Relaxed structures from a DFT study of H on Sb's site in Al2SbAs (P-4m2)

They can include metastable forms and reference structures, such as a clean host or a free molecule. Learned potentials proposed many of the starting structures, and made any amorphous part.

A periodic cell (Al24As12HSb11, charge +2), relaxed in HSE06:
48
Lattice="-4.1789 -8.3578 -5.9181 4.1789 -8.3578 5.9181 -8.3578 4.1789 5.9181" pbc="T T T"
H -4.157 -8.346 -4.702
Al -4.169 -6.519 -4.202
As -2.076 -10.412 -2.914
As -6.285 -6.307 -2.936
Al -2.081 -12.547 -1.593
Al -6.286 -4.186 -1.606
Al -2.132 -4.167 -1.573
Al -6.308 -8.356 -1.54
Al -2.054 -8.346 -1.536
Sb -4.164 -12.528 -0.021
Sb -4.183 -8.337 -0.001
Sb -8.41 -4.186 0.036
Sb -4.22 -4.185 0.02
Sb -0.025 -3.918 0
Al -0.019 -10.572 1.517
Al -4.136 -10.435 1.547
Al -0.026 -6.151 1.52
Al -8.378 -6.29 1.617
Al -4.194 -6.275 1.609
Al -8.367 -2.053 1.582
Al -4.194 -2.107 1.609
Al -0.001 -1.812 1.71
As -2.066 -10.477 2.932
As -6.275 -10.417 2.88
As -2.069 -6.251 2.927
As -6.29 -6.279 2.966
As -10.418 -2.103 2.995
As -6.294 -2.071 2.958
As -2.108 -2.037 2.973
Al 1.713 -8.377 3.922
Al -5.898 -12.543 3.974
Al -6.246 -8.37 4.318
Al -2.018 -8.361 4.253
Al -6.291 -4.177 4.295
Al -2.052 -4.169 4.279
Al -6.296 0.013 4.324
Sb -4.166 -4.172 5.834
Sb -8.34 -8.614 5.905
Sb -4.115 -8.377 5.854
Sb 0.078 -8.379 5.923
Sb -4.224 0.018 5.926
Sb -8.327 -4.179 5.953
Al -4.16 -6.262 7.386
Al -4.18 -2.112 7.423
Al 0.052 -6.255 7.459
As -6.246 -6.345 8.768
As -2.09 -6.315 8.786
As -6.261 -2.04 8.79

A periodic cell (Al24As12HSb11, charge +1, net moment 1 μB), relaxed in HSE06:
48
Lattice="-4.1789 -8.3578 -5.9181 4.1789 -8.3578 5.9181 -8.3578 4.1789 5.9181" pbc="T T T"
H -4.159 -8.342 -4.618
Al -4.166 -6.52 -4.183
As -2.063 -10.421 -2.911
As -6.295 -6.289 -2.938
Al -2.051 -12.56 -1.595
Al -6.312 -8.35 -1.56
Al -6.368 -4.173 -1.598
Al -2.141 -4.155 -1.572
Al -2.05 -8.346 -1.541
Sb -8.577 -4.186 -0.059
Sb -4.149 -12.537 -0.021
Sb -4.187 -8.348 -0.003
Sb -4.262 -4.177 0.009
Sb -0.027 -3.927 0.015
Al 0.013 -10.561 1.547
Al 0.007 -6.166 1.55
Al -8.383 -2.089 1.534
Al -4.15 -10.45 1.564
Al -4.191 -6.271 1.599
Al -8.394 -6.25 1.568
Al -4.189 -2.067 1.571
Al 0.003 -1.812 1.727
As -2.06 -10.471 2.928
As -6.29 -10.435 2.871
As -6.303 -6.272 2.937
As -2.06 -6.257 2.924
As -6.303 -2.073 2.917
As -10.407 -2.092 3.001
As -2.117 -2.048 2.971
Al -6.436 -12.553 4.121
Al 2.248 -8.377 4.119
Al -6.241 -8.382 4.277
Al -1.949 -8.364 4.262
Al -6.279 -4.171 4.276
Al -2.051 -4.177 4.289
Al -6.329 0.019 4.279
Sb -4.093 -8.391 5.815
Sb -4.169 -4.172 5.845
Sb -8.307 -8.607 5.919
Sb 0.216 -8.367 5.853
Sb -4.247 0.033 5.886
Sb -8.316 -4.18 5.953
Al -4.165 -6.3 7.381
Al -4.18 -2.075 7.415
Al 0.037 -6.282 7.454
As -6.222 -6.33 8.791
As -2.106 -6.309 8.767
As -6.231 -2.056 8.809

A periodic cell (Al24As12HSb11), relaxed in HSE06:
48
Lattice="-4.1789 -8.3578 -5.9181 4.1789 -8.3578 5.9181 -8.3578 4.1789 5.9181" pbc="T T T"
H -4.148 -8.338 -4.52
Al -4.158 -6.513 -4.151
As -2.045 -10.426 -2.893
As -6.298 -6.273 -2.922
Al -2.017 -12.584 -1.592
Al -6.31 -8.342 -1.556
Al -6.45 -4.167 -1.56
Al -2.14 -4.13 -1.57
Al -2.039 -8.346 -1.524
Sb -8.756 -4.178 -0.125
Sb -4.12 -12.55 -0.005
Sb -4.185 -8.355 0.015
Sb -4.287 -4.165 0.009
Sb -0.023 -3.933 0.037
Al -8.404 -6.206 1.534
Al -8.395 -2.118 1.502
Al -4.171 -2.022 1.544
Al 0.053 -10.553 1.587
Al -4.158 -10.464 1.595
Al -4.178 -6.261 1.609
Al 0.056 -6.172 1.587
Al 0.014 -1.809 1.753
As -6.293 -10.483 2.897
As -2.046 -10.475 2.946
As -6.307 -6.269 2.929
As -2.036 -6.261 2.938
As -6.303 -2.069 2.894
As -10.393 -2.085 3.022
As -2.114 -2.056 2.985
Al -6.904 -12.564 4.196
Al 2.759 -8.379 4.227
Al -6.348 0.042 4.245
Al -6.22 -8.406 4.253
Al -1.843 -8.37 4.29
Al -6.257 -4.163 4.271
Al -2.038 -4.182 4.316
Sb -4.045 -8.406 5.782
Sb 0.408 -8.361 5.795
Sb -8.27 -8.597 5.941
Sb -4.162 -4.178 5.875
Sb -4.262 0.05 5.867
Sb -8.294 -4.179 5.963
Al -4.163 -6.346 7.392
Al 0.034 -6.326 7.45
Al -4.17 -2.041 7.424
As -6.197 -6.288 8.834
As -2.107 -6.273 8.772
As -6.197 -2.095 8.846

A periodic cell (Al24As12HSb11, charge -1, net moment 1 μB), relaxed in HSE06 with forces of up to 0.16 eV/Å left:
48
Lattice="-4.1789 -8.3578 -5.9181 4.1789 -8.3578 5.9181 -8.3578 4.1789 5.9181" pbc="T T T"
Al -4.111 -6.896 -4.241
As -2.056 -10.399 -2.876
As -6.222 -6.284 -2.91
As -2.043 -6.279 -2.882
Al -2.022 -12.532 -1.54
Al -6.298 -8.339 -1.523
Al -2.023 -8.342 -1.496
Al -6.29 -4.193 -1.539
Al -2.062 -4.16 -1.533
Sb -8.447 -4.176 0.017
Sb 0.039 -12.878 0.108
Sb -4.132 -12.534 0.053
Sb -4.173 -8.363 0.068
Sb -8.381 -8.313 0.068
Sb 0.047 -8.343 0.115
Sb -4.179 -4.166 0.066
Sb -0.007 -3.798 0.114
Al 0.002 -10.602 1.578
Al 0.006 -6.087 1.575
Al -8.328 -2.106 1.639
Al 0.1 -1.383 1.63
Al -4.189 -10.464 1.677
Al -4.167 -6.266 1.662
Al -8.343 -6.219 1.668
Al -4.123 -2.055 1.657
As -2.055 -10.466 2.999
As -6.253 -6.278 3.045
As -2.044 -6.234 2.995
As -6.244 -2.06 3.018
As -2.016 -2.021 2.982
As -6.29 -10.511 3.055
Al 2.272 -8.356 4.172
Al -1.934 -8.352 4.344
Al -2.031 -4.123 4.342
Al -6.255 -8.409 4.386
Al -6.244 -4.163 4.38
Al -6.314 0.048 4.383
Al -6.602 -12.58 4.525
Sb -4.078 -8.387 5.914
Sb 0.225 -8.347 5.928
Sb -4.128 -4.16 5.957
Al -4.141 -6.301 7.509
Al -4.157 -2.054 7.548
Al 0.04 -6.269 7.577
As -6.266 -6.328 8.836
As -2.09 -6.243 8.924
As -6.276 -2.022 8.855
H -4.426 -4.183 10.533

A periodic cell (Al24As12HSb11, charge -2), relaxed in HSE06:
48
Lattice="-4.1789 -8.3578 -5.9181 4.1789 -8.3578 5.9181 -8.3578 4.1789 5.9181" pbc="T T T"
Al -4.112 -6.854 -4.26
As -2.152 -10.391 -2.962
As -6.259 -6.247 -2.955
As -2.051 -6.269 -2.883
Al -1.996 -12.511 -1.598
Al -6.324 -8.307 -1.571
Al -6.425 -4.167 -1.566
Al -2.007 -8.366 -1.543
Al -2.049 -4.174 -1.511
Sb -8.7 -4.155 -0.091
Sb -4.122 -12.508 -0.002
Sb -8.42 -8.295 0.004
Sb -4.174 -8.319 -0.001
Sb -4.261 -4.125 0.013
H -1.179 -1.142 0.02
Sb 0.052 -12.807 0.106
Sb 0.061 -8.362 0.106
Sb 0.027 -3.921 0.148
Al -0.16 -1.347 1.426
Al 0.082 -10.569 1.633
Al -4.161 -10.417 1.597
Al -8.444 -6.184 1.598
Al -4.183 -6.226 1.605
Al -8.403 -2.102 1.56
Al -4.195 -1.973 1.568
Al 0.116 -6.164 1.653
As -6.271 -10.427 2.94
As -2.046 -6.219 2.949
As -6.303 -2.055 2.938
As -2.109 -1.997 2.943
As -2.053 -10.438 2.969
As -6.302 -6.236 2.956
Al -6.891 -12.495 4.283
Al -6.284 -8.359 4.321
Al -1.933 -8.32 4.325
Al -6.259 -4.145 4.331
Al -2.037 -4.106 4.303
Al -6.354 0.05 4.318
Al 2.827 -8.525 4.51
Sb -4.107 -8.368 5.847
Sb 0.274 -8.297 5.815
Sb -4.141 -4.14 5.916
Al -4.15 -6.301 7.468
Al 0.015 -6.281 7.493
Al -4.189 -2.02 7.51
As -6.176 -6.301 8.919
As -2.094 -6.241 8.852
As -6.171 -2.131 8.993

A periodic cell (Al24As12HSb11, charge +2), relaxed in DD-RSH-CAM:
48
Lattice="-4.1789 -8.3578 -5.9181 4.1789 -8.3578 5.9181 -8.3578 4.1789 5.9181" pbc="T T T"
H -4.158 -8.346 -4.699
Al -4.169 -6.534 -4.211
As -2.08 -10.411 -2.917
As -6.281 -6.308 -2.939
Al -2.08 -12.545 -1.595
Al -6.288 -4.187 -1.607
Al -2.132 -4.169 -1.574
Al -6.309 -8.356 -1.541
Al -2.052 -8.346 -1.537
Sb -4.163 -12.528 -0.021
Sb -4.183 -8.336 -0.002
Sb -8.413 -4.186 0.038
Sb -4.221 -4.185 0.02
Sb -0.026 -3.911 0.001
Al -0.017 -10.576 1.516
Al -4.137 -10.434 1.548
Al -0.025 -6.147 1.52
Al -8.38 -6.291 1.618
Al -4.194 -6.275 1.61
Al -8.368 -2.053 1.583
Al -4.193 -2.108 1.611
Al -0.001 -1.797 1.702
As -2.065 -10.477 2.932
As -6.277 -10.417 2.882
As -2.068 -6.251 2.927
As -6.291 -6.279 2.967
As -10.422 -2.104 2.992
As -6.295 -2.071 2.958
As -2.105 -2.035 2.97
Al 1.728 -8.377 3.93
Al -5.913 -12.543 3.983
Al -6.247 -8.37 4.318
Al -2.014 -8.361 4.253
Al -6.292 -4.177 4.295
Al -2.05 -4.167 4.277
Al -6.298 0.013 4.324
Sb -4.165 -4.171 5.832
Sb -8.34 -8.622 5.905
Sb -4.113 -8.377 5.854
Sb 0.083 -8.379 5.925
Sb -4.225 0.017 5.926
Sb -8.327 -4.178 5.956
Al -4.159 -6.261 7.387
Al -4.18 -2.112 7.425
Al 0.052 -6.255 7.461
As -6.245 -6.346 8.769
As -2.091 -6.315 8.788
As -6.26 -2.039 8.792

A periodic cell (Al24As12HSb11, charge +1, net moment 1 μB), relaxed in DD-RSH-CAM:
48
Lattice="-4.1789 -8.3578 -5.9181 4.1789 -8.3578 5.9181 -8.3578 4.1789 5.9181" pbc="T T T"
H -4.16 -8.342 -4.616
Al -4.166 -6.534 -4.191
As -2.066 -10.42 -2.914
As -6.292 -6.29 -2.941
Al -2.05 -12.559 -1.596
Al -6.313 -8.35 -1.561
Al -6.37 -4.175 -1.599
Al -2.141 -4.156 -1.573
Al -2.049 -8.346 -1.543
Sb -8.58 -4.186 -0.059
Sb -4.148 -12.537 -0.021
Sb -4.187 -8.348 -0.004
Sb -4.263 -4.176 0.009
Sb -0.028 -3.921 0.016
Al 0.015 -10.564 1.547
Al -8.384 -2.09 1.535
Al -4.151 -10.45 1.566
Al -4.191 -6.271 1.601
Al -8.395 -6.249 1.568
Al 0.009 -6.162 1.55
Al -4.189 -2.067 1.573
Al 0.003 -1.797 1.718
As -2.059 -10.472 2.928
As -6.291 -10.438 2.874
As -6.303 -6.272 2.937
As -2.059 -6.257 2.924
As -6.304 -2.073 2.917
As -10.41 -2.093 2.998
As -2.114 -2.047 2.967
Al -6.448 -12.553 4.13
Al 2.26 -8.377 4.128
Al -6.242 -8.383 4.276
Al -1.946 -8.364 4.261
Al -6.279 -4.171 4.275
Al -2.05 -4.175 4.287
Al -6.331 0.02 4.278
Sb -4.092 -8.392 5.814
Sb -4.169 -4.172 5.846
Sb -8.307 -8.614 5.92
Sb 0.22 -8.367 5.854
Sb -4.248 0.034 5.886
Sb -8.315 -4.18 5.955
Al -4.165 -6.301 7.383
Al -4.18 -2.075 7.416
Al 0.037 -6.282 7.456
As -6.221 -6.328 8.794
As -2.107 -6.306 8.77
As -6.23 -2.059 8.812

A periodic cell (Al24As12HSb11), relaxed in DD-RSH-CAM:
48
Lattice="-4.1789 -8.3578 -5.9181 4.1789 -8.3578 5.9181 -8.3578 4.1789 5.9181" pbc="T T T"
H -4.149 -8.338 -4.52
Al -4.158 -6.526 -4.159
As -2.047 -10.425 -2.896
As -6.295 -6.273 -2.925
Al -2.016 -12.583 -1.594
Al -6.311 -8.342 -1.558
Al -6.452 -4.169 -1.561
Al -2.14 -4.131 -1.57
Al -2.038 -8.346 -1.526
Sb -8.759 -4.178 -0.126
Sb -4.118 -12.55 -0.004
Sb -4.185 -8.356 0.014
Sb -4.289 -4.165 0.008
Sb -0.023 -3.928 0.038
Al -8.404 -6.204 1.534
Al -8.396 -2.119 1.502
Al -4.171 -2.021 1.544
Al 0.054 -10.555 1.589
Al -4.159 -10.465 1.598
Al -4.178 -6.26 1.609
Al 0.057 -6.17 1.588
Al 0.014 -1.795 1.745
As -6.294 -10.485 2.901
As -2.045 -10.476 2.947
As -6.307 -6.269 2.929
As -2.035 -6.261 2.939
As -6.304 -2.069 2.893
As -10.396 -2.086 3.02
As -2.112 -2.054 2.982
Al -6.907 -12.564 4.203
Al 2.762 -8.378 4.234
Al -6.351 0.042 4.244
Al -6.22 -8.406 4.253
Al -1.839 -8.37 4.29
Al -6.257 -4.162 4.269
Al -2.037 -4.18 4.314
Sb -4.043 -8.407 5.78
Sb 0.412 -8.361 5.794
Sb -8.269 -8.602 5.943
Sb -4.162 -4.178 5.875
Sb -4.265 0.051 5.867
Sb -8.293 -4.18 5.965
Al -4.163 -6.347 7.393
Al -4.171 -2.041 7.426
Al 0.033 -6.327 7.451
As -6.197 -6.286 8.837
As -2.107 -6.271 8.774
As -6.197 -2.097 8.85

A periodic cell (Al24As12HSb11, charge -1, net moment 1 μB), relaxed in DD-RSH-CAM:
48
Lattice="-4.1789 -8.3578 -5.9181 4.1789 -8.3578 5.9181 -8.3578 4.1789 5.9181" pbc="T T T"
Al -4.11 -6.898 -4.245
As -2.059 -10.4 -2.878
As -6.22 -6.283 -2.913
As -2.045 -6.279 -2.884
Al -2.021 -12.531 -1.541
Al -6.297 -8.339 -1.526
Al -2.024 -8.342 -1.498
Al -6.295 -4.194 -1.54
Al -2.062 -4.161 -1.533
Sb -8.458 -4.176 0.013
Sb 0.039 -12.881 0.11
Sb -4.132 -12.534 0.053
Sb -4.174 -8.364 0.068
Sb -8.382 -8.313 0.067
Sb 0.047 -8.343 0.117
Sb -4.182 -4.166 0.065
Sb -0.007 -3.795 0.116
Al 0.003 -10.603 1.579
Al 0.007 -6.085 1.576
Al -8.329 -2.106 1.638
Al 0.101 -1.381 1.626
Al -4.191 -10.465 1.681
Al -4.166 -6.267 1.662
Al -8.344 -6.218 1.669
Al -4.123 -2.054 1.657
As -2.054 -10.466 3
As -6.254 -6.278 3.045
As -2.043 -6.234 2.995
As -6.244 -2.061 3.016
As -2.013 -2.021 2.978
As -6.292 -10.514 3.059
Al 2.286 -8.357 4.177
Al -1.928 -8.352 4.344
Al -2.03 -4.123 4.339
Al -6.255 -8.408 4.386
Al -6.245 -4.163 4.38
Al -6.316 0.047 4.382
Al -6.618 -12.579 4.529
Sb -4.076 -8.388 5.913
Sb 0.234 -8.345 5.928
Sb -4.126 -4.16 5.957
Al -4.141 -6.302 7.511
Al -4.157 -2.054 7.549
Al 0.038 -6.268 7.58
As -6.265 -6.327 8.839
As -2.093 -6.24 8.929
As -6.275 -2.024 8.858
H -4.419 -4.184 10.531

A periodic cell (Al24As12HSb11, charge -2), relaxed in DD-RSH-CAM:
48
Lattice="-4.1789 -8.3578 -5.9181 4.1789 -8.3578 5.9181 -8.3578 4.1789 5.9181" pbc="T T T"
Al -4.112 -6.856 -4.268
As -2.155 -10.391 -2.965
As -6.256 -6.248 -2.959
As -2.053 -6.27 -2.885
Al -1.996 -12.511 -1.599
Al -6.324 -8.307 -1.574
Al -6.426 -4.168 -1.568
Al -2.008 -8.367 -1.545
Al -2.051 -4.176 -1.512
Sb -8.701 -4.155 -0.092
Sb -4.122 -12.508 -0.001
Sb -4.175 -8.319 -0.001
Sb -4.263 -4.124 0.013
H -1.177 -1.14 0.02
Sb 0.053 -12.807 0.107
Sb 0.061 -8.363 0.107
Sb 0.025 -3.921 0.149
Al -0.158 -1.347 1.42
Al 0.083 -10.569 1.636
Al -4.161 -10.417 1.599
Al -8.444 -6.184 1.598
Al -4.183 -6.226 1.605
Al -8.403 -2.102 1.559
Al -4.196 -1.973 1.569
Al 0.117 -6.165 1.656
As -6.271 -10.429 2.943
As -2.046 -6.219 2.949
As -6.304 -2.054 2.938
As -2.106 -1.997 2.939
As -2.052 -10.438 2.969
As -6.303 -6.235 2.955
Al -6.893 -12.495 4.291
Al -6.284 -8.358 4.32
Al -1.931 -8.32 4.324
Al -6.258 -4.144 4.33
Al -2.036 -4.105 4.3
Al -6.356 0.05 4.317
Al 2.827 -8.523 4.517
Sb -4.105 -8.367 5.846
Sb 0.277 -8.297 5.815
Sb -4.14 -4.139 5.916
Sb -4.242 0.062 5.921
Al -4.15 -6.3 7.469
Al 0.015 -6.28 7.495
Al -4.189 -2.021 7.512
As -6.175 -6.299 8.923
As -2.094 -6.238 8.856
As -6.17 -2.134 8.997
